[r2SCAN+rVV10] distorted cubic TaN(100) without adsorbates, surface Ta atom (bonded to 5 N, and to F of the adsorbate; 0.7 Å below the adsorbate-free surface's top heavy atom; one of 4 alike) beside reacted octafluorocyclobutane (split into C4F6 (on Ta) and 2 × F (on Ta)), areal coverage of 0.65 per square nanometer (remark: the thin slab distorts; the surface is metastable, as it has a lower form; other products may be lower): smallest bond length d(Ta–N) = 2.12 angstrom, longest Ta–N bond length = 2.30 angstrom, bond length between surface Ta and adsorbate F = 2.43 angstrom
[transition-state theory on rev-vdW-DF2//r2SCAN+rVV10] a-WO3 surface (4.1 OH nm⁻²) representing the native oxide of tungsten, reaction O-H* + MoO2Cl2 → O-MoO2Cl* + HCl at a full inhibitor layer of ethanol (bound by EtOH + OH* → C2H5O* + H2O; 3.4 per nm²), less one molecule per cell,, A = 1.46 nm², P = 10 Pa (remark: not checked against measurements; from a constrained structure, not a true saddle; one patch of a glass that a learned potential made; with estimated vibrations): log10 of the site-normalized net reaction rate in s⁻¹ at 250 °C, with competing channels neglected = -1.5, log10 of the site-normalized net reaction rate in s⁻¹ at 400 °C, with competing channels neglected = -1.3, log10 of the site-normalized net reaction rate in s⁻¹ at 550 °C, with competing channels neglected = -1.2
[r2SCAN + a Boltzmann size-effect model] orthorhombic copper germanide, orientation average, monocrystalline, completely diffuse surface scattering, lattice constant a < b (remark: not checked against measurements; its bulk resistivity comes from a calculation that missed its lab check): electrical resistivity at T = 295 K for a square cross-section interconnect line with 5 nm width = 26.6 uOhm cm, electrical resistivity at T = 295 K for a square cross-section interconnect line with 10 nm width = 17.0 uOhm cm, electrical resistivity at T = 295 K for a square cross-section interconnect line with 20 nm width = 12.1 uOhm cm, electrical resistivity at T = 295 K for a square cross-section interconnect line with 50 nm width = 9.29 uOhm cm
[r2SCAN on HSE06 geometries] hexagonal gallium(III) nitride, Ga_N center, charge 0, spin 1, about C3v symmetry, nucleus: Ga with 4 N at 1.93 to 1.96 Å, 4.98 Å from the atom with the most spin, mean of 6 alike (remark: the isotropic part lacks core polarization; in a test radical the isotropic part was over 25% off the all-electron value): isotropic hyperfine parameter a(⁶⁹Ga) = 27.2 MHz, axial hyperfine coupling constant b of ⁶⁹Ga (with A∥ = a + 2b) = 2.04 MHz
[CCSD(T)//ωB97X-D3(BJ)] gas-phase dissociation Si(vinyl)F → Si(vinyl) + F (remark: not checked against measurements): bond dissociation energy at 0 K = 6.30 eV
[DFT (r2SCAN)] silicon (Si) in Fd-3m, no. 227, undissociated screw dislocation, Burgers vector 1/2⟨110⟩, line along ⟨110⟩, core structure: glide set, reconstructed with a double period, dipole array with cores 19 Å apart (remark: this method missed its lab check; the lowest core is split in two, so its energy depends on the cell): dislocation core energy difference from the r2SCAN lowest-energy core reconstruction = 0.077 eV/Å
[scalar-relativistic r2SCAN] Mg–Cs pair (neutral atoms, isolated), lowest-energy state found, μ > 0 for Cs(δ+) polarity: dipole moment at a separation of 1.1 Å = 5.28 D, dipole moment at a separation of 1.2 Å = 5.35 D, dipole moment at a separation of 1.3 Å = 5.42 D, dipole moment at a separation of 1.4 Å = 5.53 D, dipole moment at a separation of 1.5 Å = 5.72 D, dipole moment at a separation of 1.6 Å = 5.96 D
[HSE06 (partly with r2SCAN force constants) + T-matrix and Boltzmann transport] monoclinic hafnia, Sn_Hf center, q = -2, defect density 1×10²⁰ cm⁻³, RTA at 300 K, without phonon-carrier scattering (remark: the same calculation in r2SCAN missed its lab check on dopants that give free carriers; the defect's scattering is probably a little low; the host's anharmonic force constants fit less well than usual): frequency below which phonons carry 50% of the heat = 2.2 THz, cutoff phonon mean free path for 50% accumulation of κ_lat = 37 nm
[r2SCAN+rVV10] yttrium-doped wurtzite GaN (4.17% of cation sites), unstressed, one Ga46Y2N48 SQS, uniform polarity inversion across the flat-layer hexagonal state (remark: not checked against measurements): barrier height for polarization switching = 454.6 meV per formula unit, end-point energy difference of the switching path (final minus initial) at fixed dopant arrangement = 0.0 meV per formula unit
[r2SCAN+rVV10] bond-switching model of amorphous SiO2 at normal density, one He atom, TS geometry at one supercell's bottleneck, ringed by 8 Si and 8 O atoms and centred 2.12 Å from the nearest atom of the empty host, with a closest He–O contact of 2.34 Å (remark: the glass is a bond-switching model): maximum guest harmonic frequency in the frozen-host approximation = 430 cm^-1, 2nd highest guest harmonic frequency in the frozen-host approximation = 140 cm^-1
[r2SCAN+rVV10] free-standing Hf0.5Zr0.5O2 slab (parent phase: monoclinic P21/c, orientation: (100), cation layers: 6), Hf and Zr occupying alternate planes, 1×2 surface unit cell, adsorbate-free (remark: this method missed its lab check): interlayer relaxation between cation layers 1 and 2 relative to the bulk (numbered from the surface, averaged over both faces) = -2.1 %, interlayer relaxation between cation layers 2 and 3 relative to the bulk (numbered from the surface, averaged over both faces) = 0.2 %, interlayer relaxation between cation layers 3 and 4 relative to the bulk (numbered from the surface, averaged over both faces) = -0.3 %
[PBE0-D3(BJ)] gaseous GaCl2(OiPr): closest Ga-Cl separation between the central atom and its ligands = 2.103 angstrom, d_max(Ga-Cl), center to ligand = 2.118 angstrom, d_Ga-O (central atom-ligand bond) = 1.750 angstrom, q(Ga) of the central atom, IAO = 0.97 e, atoms-in-molecules (AIM) charge of the central Ga atom = 1.71 e
[scalar-relativistic CCSD(T)] Mg–Au pair (neutral atoms, isolated), lowest-lying state found, unrestricted orbitals (remark: unlike r2SCAN's): net number of unpaired electrons at 1.1 Å = 1
[B2GP-PLYP-D3(BJ)//ωB97X-D3(BJ)] gas-phase ion-pair formation e⁻ + Si(NMe2)(OH) → Si(NMe2)⁺ + OH⁻ + e⁻ (remark: not checked against measurements): thermochemical reaction threshold ΔE(0 K) = 9.71 eV
[rev-vdW-DF2//r2SCAN+rVV10] pristine (100) surface of TiN, reaction Ru(dmbd)(CO)3 → Ru(dmbd)(CO)2* + CO* (Ru(dmbd)(CO)3 = tricarbonyl(2,3-dimethylbutadiene)ruthenium) at a full inhibitor layer of ethanol (bound by EtOH → C2H5O* + ½ H2; 6.7 per nm²), simulation cell cross-section 1.78 nm² (remark: not checked against measurements): reaction energy with the products still adsorbed, referenced to the separated reactants = 1.07 eV
[ωB97M-V//ωB97X-D3(BJ)] gas-phase dissociative electron attachment e⁻ + BH2(SMe) → BH2⁻ + SMe (remark: not checked against measurements; a ground state's spin is unsure): thermochemical reaction threshold ΔE(0 K) = 4.54 eV